DFT results

Calculations on Sn5C2Si3 (space group R3m) with HSE06 hybrid DFT yield an average volume per atom of 22.9 Å³/atom.
With HSE06 hybrid DFT, we obtain for BaMn2Bi2 (space group I4/mmm) (under an applied pressure of 1.5 GPa) an average volume per atom of 29.6 Å³/atom.
With DFT (PBEsol), we obtain for Nb3MoV8 (space group P-4m2) an average volume per atom of 14.5 Å³/atom.
With PET-MAD-S 1.6 (machine-learned potential), we obtain for NaSnGaF6 (space group P312) an average volume per atom of 14.4 Å³/atom.
Calculations on SnHgSe2 (space group R3m) with DFT-LDA yield an average volume per atom of 28.0 Å³/atom.
Calculations on TaVB4 (space group P6/mmm) with OFR2 yield an average volume per atom of 8.5 Å³/atom.
Calculations on K2AlInO4 (space group P2/m) with DFT (PBEsol) yield an average volume per atom of 12.8 Å³/atom.
With DFT-LDA, we obtain for Ni2CuIn (space group Fm-3m) an average volume per atom of 12.4 Å³/atom.
Calculations on Mg3Ga2O6 (space group R3m) (-1.6% biaxial strain in the (0001) plane) with MACE-MPA-0 (machine-learned potential) yield an average volume per atom of 11.3 Å³/atom.
With rSCAN, we obtain for Ta2Si (ditantalum silicide) (space group I4/mcm) (under uniaxial strain of +2.4% in the [100] direction) an average volume per atom of 16.2 Å³/atom.
With r2SCAN meta-GGA, we obtain for Mg2SeTe (space group R3m) (biaxially strained by -3.6% in the (0001) plane) an average volume per atom of 28.4 Å³/atom.
Calculations on CsMgSbBr6 (space group P312) with r2SCAN meta-GGA yield an average volume per atom of 40.0 Å³/atom.
With r2SCAN meta-GGA, we obtain for Sr2GeO4 (strontium orthogermanate) (space group I4/mmm) an average volume per atom of 13.0 Å³/atom.
Calculations on SiC3O8 (space group C2) with DFT (PBEsol) yield an average volume per atom of 10.0 Å³/atom.
Calculations on RhPt5 (space group C2/m) with r2SCAN meta-GGA yield an average volume per atom of 15.0 Å³/atom.
With DFT (PBEsol), we obtain for Ca5AsP7 (space group Cm) an average volume per atom of 22.1 Å³/atom.